DFT results

wurtzite-type GaN with calcium substituted on 12.5% and silicon on 12.5% of the cation sites, stress-free, one quasi-random Ga36Ca6Si6N48 cell, lowest unconstrained path found for polarization reversal in 48 formula units / DFT-PBEsol (remark: not checked against measurements) / transition-state energy for polarization switching, relative to the initial polar state 83.8 meV per formula unit
wurtzite-type AlN with lutetium substituted on 16.7% of the cation sites, (0001) film at +3% biaxial strain, one quasi-random Al40Lu8N48 cell, uniform polarization reversal through the layered hexagonal structure / DFT (LDA) (remark: not checked against measurements) / transition-state energy for polarization switching, relative to the initial polar state 154.5 meV per formula unit / ΔE between final and initial polarization states, E_final − E_initial, with dopants kept on their original sites 1.3 meV per formula unit / P_s = ΔP/2 along the c axis 104.5 μC/cm2
wurtzite-type Al0.67Sc0.33N with lutetium substituted on 16.7% of the cation sites, stress-free, one quasi-random Al24Sc16Lu8N48 cell, uniform polarization reversal through the layered hexagonal structure / r²SCAN+rVV10 (remark: not checked against measurements) / transition-state energy for polarization switching, relative to the initial polar state 65.0 meV per formula unit / ΔE between final and initial polarization states, E_final − E_initial, with dopants kept on their original sites -0.1 meV per formula unit / P_s = ΔP/2 along the c axis 89.5 μC/cm2
wurtzite-type AlN with magnesium substituted on 12.5% and titanium on 12.5% of the cation sites, stress-free, one quasi-random Al36Mg6Ti6N48 cell, lowest unconstrained path found for polarization reversal in 48 formula units / HSE06 on r²SCAN+rVV10 geometries (remark: not checked against measurements) / transition-state energy for polarization switching, relative to the initial polar state 67.7 meV per formula unit
wurtzite-type AlN with zinc substituted on 25% and zirconium on 25% of the cation sites, stress-free, one quasi-random Al24Zn12Zr12N48 cell, uniform polarization reversal through the layered hexagonal structure / r²SCAN+rVV10 (remark: not checked against measurements) / transition-state energy for polarization switching, relative to the initial polar state 124.3 meV per formula unit / ΔE between final and initial polarization states, E_final − E_initial, with dopants kept on their original sites -4.3 meV per formula unit / P_s = ΔP/2 along the c axis 108.3 μC/cm2
Yb-doped polar orthorhombic HfO2 (Pca2₁) with Yb on 12.5% of cation sites and charge-compensating vacancies on 3.12% of O sites, stress-free, one quasi-random Hf28Yb4O62 cell, uniform polarization reversal with the polar and spacer layers swapping roles / DFT-PBEsol (remark: not checked against measurements) / transition-state energy for polarization switching, relative to the initial polar state 47.5 meV per formula unit / ΔE between final and initial polarization states, E_final − E_initial, with dopants kept on their original sites 38.0 meV per formula unit / P_s = ΔP/2 along the c axis 43.4 μC/cm2
wurtzite-type Al0.67Sc0.33N with boron substituted on 8.33% of the cation sites, (0001) film at 0% biaxial strain, one quasi-random Al28Sc16B4N48 cell, lowest unconstrained path found for polarization reversal in 48 formula units / r²SCAN+rVV10 (remark: not checked against measurements) / transition-state energy for polarization switching, relative to the initial polar state 52.2 meV per formula unit
Ba-doped polar orthorhombic ZrO2 (Pca2₁) with Ba on 3.12% of cation sites and charge-compensating vacancies on 1.56% of O sites, (001) film at -2% biaxial strain, one quasi-random Zr31BaO63 cell, lowest unconstrained path found for polarization reversal in 32 formula units / DFT-r2SCAN (remark: not checked against measurements; the path passes a structure below both polar states) / transition-state energy for polarization switching, relative to the initial polar state 26.2 meV per formula unit
Lu-doped polar orthorhombic Hf0.5Zr0.5O2 (Pca2₁) with Lu on 12.5% of cation sites and charge-compensating vacancies on 3.12% of O sites, stress-free, one quasi-random Hf14Zr14Lu4O62 cell, uniform polarization reversal with oxygen crossing the cation planes, through Pbcm / r²SCAN+rVV10 (remark: not checked against measurements) / transition-state energy for polarization switching, relative to the initial polar state 170.2 meV per formula unit / ΔE between final and initial polarization states, E_final − E_initial, with dopants kept on their original sites 15.4 meV per formula unit / P_s = ΔP/2 along the c axis 70.6 μC/cm2
polar orthorhombic (Pca21) HfO2 with 75% Zr on the cation sites, the dopants filling adjacent cation planes in turn, normal to the b axis, stress-free, Zr24Hf8O64 cell, uniform polarization reversal through the tetragonal structure / HSE06 on r²SCAN+rVV10 geometries (remark: not checked against measurements) / transition-state energy for polarization switching, relative to the initial polar state 49.9 meV per formula unit
wurtzite GaN with substitutional Mg (2.08% of cations) and substitutional O (2.08% of anions), stress-free, one quasi-random Ga47MgN47O cell, uniform polarization reversal through the layered hexagonal structure / DFT (LDA) (remark: not checked against measurements) / transition-state energy for polarization switching, relative to the initial polar state 464.7 meV per formula unit / ΔE between final and initial polarization states, E_final − E_initial, with dopants kept on their original sites 0.0 meV per formula unit
wurtzite-type GaN with boron substituted on 8.33% of the cation sites, (0001) film at 0% biaxial strain, one quasi-random Ga44B4N48 cell, lowest unconstrained path found for polarization reversal in 48 formula units / HSE06 on r²SCAN+rVV10 geometries (remark: not checked against measurements) / transition-state energy for polarization switching, relative to the initial polar state 107.0 meV per formula unit